formula, symmetry, system, method, remark, net spin moment of the cell [μB], largest spin moment on one atom [μB]
MgZn₂Se₃, No. 119, "copper replacing magnesium, 20% Cu", PBEsol+D3, "doubtful: the moment doesn't fit the electron count, so bands are partly filled on this k-mesh", 0.741, 0.211
LiLa₂FeO₆, No. 148, "scandium replacing lanthanum, 1 in 8", PBEsol, not the ground state, 12, 2.214
strontium hafnium oxide (SrHfO₃), No. 63, "rhenium replacing strontium (8-fold site), 1 in 8", PBEsol, -, 3, 1.552
SrAl₂Te₄, No. 97, "neutral aluminum monovacancy, 28-atom cell", vdW-DF-C09, -, 0.926, 0.307